Computed values

formula & symmetry & theory & result \\
\hline
SnPbTe$_{2}$ & R-3m, #166 & HSE06 & calculated least direct gap 0.66 eV \\
Tl2TeCl6 & P21/c & HSE06 & calculated least direct gap 3.46 eV \\
ZnLaNS & P6$_{3}$mc, #186 & r²SCAN+rVV10 & volume 19.2 Å³ per atom \\
barylite-1O (Be$_{2}$BaSi$_{2}$O$_{7}$) & - & r2SCAN & formation energy -3.16 eV per atom \\
GaCuSi$_{2}$As$_{4}$ & I-42m, #121 & r²SCAN+rVV10 & density 4.87 g/cm³; energy above competing phases 17 meV/atom; cohesive energy 3.80 eV/atom \\
CoYB$_{4}$ & Cmcm, #63 & r2SCAN & density 5.68 g/cm³; energy above competing phases 64 meV/atom; cohesive energy 6.13 eV/atom; states at Fermi level 0.24 per eV per atom \\
Ga$_{2}$Li$_{3}$ & R-3m, #166 & r2SCAN & density 3.57 g/cm³; energy above competing phases -5 meV/atom; cohesive energy 2.44 eV/atom; states at Fermi level 0.18 per eV per atom \\
HgHf & Pm-3m, #221 & r2SCAN & shear modulus 42 GPa; Young's modulus 114 GPa \\